Calculated properties

r²SCAN run on Y₂Mn₂CoRuGe₄ in C222 finished: total magnetic moment per atom = 0.7 μB per atom
PET-MAD-S 1.6 (machine-learned potential) run on Sb₂SO₆ in C2/c, -2.25% biaxial strain in the (010) plane finished: strain-induced change in total energy = 2.432 meV atom⁻¹, direction-averaged in-plane stress σip (positive for tension) = -1.262 GPa
HSE run on ZrMoNbN₃ in P3m1 finished: density of electronic states g(E) within roughly 0.2 eV on either side of the Fermi level = 0.433 states/eV per atom, G_VRH = 113.8 GPa, E_Hill = 305.5 GPa, elastic stiffness coefficient c11 = 484.4 GPa, elastic stiffness coefficient c12 = 208.6 GPa, elastic stiffness coefficient c13 = 267.0 GPa
vdW-DF2 run on TaW₂MoAs₄ in Pmm2 finished: E_form = 0.2 eV/atom
r²SCAN run on TiRuPdGa in I4̄m2 finished: E_form = -0.7 eV/atom
HSE run on AgLi₂LaP₂ in P3̄m1, +3% uniaxial strain along [0001], other dimensions held finished: calculated minimum direct band gap = 0.942 eV, strain-induced change in total energy = 6.422 meV atom⁻¹, stress along the uniaxial loading direction (positive for tension) = 3.669 GPa
DFT-LDA run on D03 Ta₃W finished: softest optical mode frequency at q = 0 (negative if unstable) = 152.3 cm-1
LAK run on PdAu2In in P4/mmm finished: density of electronic states g(E) within roughly 0.2 eV on either side of the Fermi level = 0.403 states/eV per atom, average Fermi velocity = 7.581 10⁵ m/s